* Al2PAs in C2: PBE bulk modulus 75 GPa